Compound, Space group, System, Theory, Remark, Result
hexagonal scandium sulfide Sc2S, P63/mmc, -, r2SCAN, -, formation energy -1.34 eV atom⁻¹
SrCuO2, Cmcm, "(100) surface, 7.2 Å film", MACE-MPA-0 (machine-learned potential), -, surface formation energy 0.77 J/m²
orthorhombic ordered Mg0.5Zn0.5O, Pmmn, -, PET-OMAD-S+D3(BJ) (machine-learned potential), -, Hill shear modulus 99.74 GPa; modulus of elasticity (Hill average) 254.8 GPa; Poisson's ratio from the Hill-averaged bulk and shear moduli 0.277; polycrystalline longitudinal sound velocity 7.732 km/s; transverse elastic wave velocity in the polycrystal 4.292 km/s; Debye temperature Θ_D from the average sound velocity 676.1 K
trigonal Rh7Ni2 intermetallic, P-31m, -, MACE-MPA-0 (machine-learned potential), -, cell volume per atom 13.6 A^3/atom
InSn5 intermetallic, -, "slab model of the (010) surface, ~14 Å thick ({110} of the parent tetragonal lattice)", r2SCAN, -, density of states N(E) averaged over approximately E_F ± 0.2 eV 0.460 states/eV per atom
tetragonal BaMgAsF, P4/nmm, "(100) surface plane, 8.7 Å thick film", PBEsol, -, surface formation energy 0.78 J/m²
hexagonal Sc2Co3Ga intermetallic, P63/mmc, -, PBEsol, doubtful: it relaxed to a cell whose proportions differ from the given one's by over 8%, transverse elastic wave velocity in the polycrystal 3.000 km/s; Debye temperature Θ_D from the average sound velocity 419.2 K
trigonal ordered MoS0.5SeTe0.5, P3m1, "Bi_Te center, sublattice concentration 1/4", HSE06, "doubtful: a missing or small moment may come from starting with too little spin, or none", total magnetic moment per cell 0.000 μB; largest on-site spin moment 0.000 μB
orthorhombic ordered InP0.75As0.25, Pmm2, -, HSE06, -, calculated max. energy gap near E_F 1.062 eV; calculated E_gap (HOMO-LUMO) 1.062 eV
orthorhombic gadolinium tantalum oxide Gd3TaO7, C2221, "Se_O center (site 3 of 5), sublattice concentration 1/28", PBEsol, -, ΔE_sub 5.07 eV
NiAs-type TiSe, -, "(11-20) surface plane, 6.7 Å thick film", SevenNet-0 (machine-learned potential), -, surface formation energy 0.56 J/m²
tetragonal Y2ScAg intermetallic, P4/mmm, "(110) surface plane, 4.9 Å thick film", HSE06, -, electron work function 2.71 eV